Computed values

Formula & Symmetry & Case & Method & Remark & Result \\
\hline
RuCuAl₄ & I422, tetragonal & (100) face, d_slab = 5.9 Å & DFT-PBEsol & - & density of states N(E) averaged over approximately EF ± 0.2 eV 0.712 states/eV per atom \\
hcp Zn & P63/mmc & - & DFT-r2SCAN & - & density of states N(E) averaged over approximately EF ± 0.2 eV 0.179 states/eV per atom; average band velocity magnitude at EF 14.88 10⁵ m/s \\
CeFeSi & P4/nmm & (100) surface, 6.1 Å film & DFT-PBE & - & density of states N(E) averaged over approximately EF ± 0.2 eV 1.383 states/eV per atom; largest on-site spin moment 0.275 Bohr magnetons \\
body-centered tetragonal indium metal & - & - & DFT-r2SCAN & - & density of states N(E) averaged over approximately EF ± 0.2 eV 0.416 states/eV per atom; average band velocity magnitude at EF 15.95 10⁵ m/s \\
AgZr2 & I4/mmm & - & DFT-PBE & - & density of states N(E) averaged over approximately EF ± 0.2 eV 0.629 states/eV per atom; average band velocity magnitude at EF 4.060 10⁵ m/s \\
MnP-type palladium monosilicide & Pnma, orthorhombic & (001) face, d_slab = 9.1 Å & DFT-r2SCAN & - & density of states N(E) averaged over approximately EF ± 0.2 eV 0.459 states/eV per atom \\
HfZr & P-6m2, hexagonal & (11-20) face, d_slab = 6.3 Å & DFT-PBEsol & doubtful & density of states N(E) averaged over approximately EF ± 0.2 eV 1.116 states/eV per atom \\
RhAl₃ & P4/mmm, tetragonal & - & DFT-PBEsol & - & density of states N(E) averaged over approximately EF ± 0.2 eV 0.394 states/eV per atom; average band velocity magnitude at EF 7.196 10⁵ m/s \\
NbW₂S₆ & Cm, monoclinic & ultrathin sheet, 2L & DFT-r2SCAN & - & density of states N(E) averaged over approximately EF ± 0.2 eV 0.309 states/eV per atom \\
Ba₂InBi & Amm2, orthorhombic & (110) face, d_slab = 5.4 Å & DFT-PBE & - & density of states N(E) averaged over approximately EF ± 0.2 eV 0.752 states/eV per atom \\
Hf₄TiC₅ & C2/m, monoclinic & (100) face, d_slab = 18.6 Å & DFT-PBEsol & - & density of states N(E) averaged over approximately EF ± 0.2 eV 0.300 states/eV per atom \\
platinum dibismuthide & P31m, trigonal & (10-10) face, d_slab = 5.8 Å & DFT-PBE & - & density of states N(E) averaged over approximately EF ± 0.2 eV 0.704 states/eV per atom \\
CuBiOTe & P4/nmm, tetragonal & (100) face, d_slab = 6.1 Å & DFT-PBE & doubtful & density of states N(E) averaged over approximately EF ± 0.2 eV 0.160 states/eV per atom \\
ZrSeTe & P3m1 & sheet, 3 layers & DFT (LDA) & - & density of states N(E) averaged over approximately EF ± 0.2 eV 0.245 states/eV per atom \\
trititanium pentaoxide & - & (001) thin film, approx. thickness 10 Å, W instead of the outermost Ti & DFT-PBEsol & - & density of states N(E) averaged over approximately EF ± 0.2 eV 0.489 states/eV per atom \\
δ-titanium(III) nitride & - & (001) face, d_slab = 8.5 Å & PBE+rVV10L & - & density of states N(E) averaged over approximately EF ± 0.2 eV 0.576 states/eV per atom \\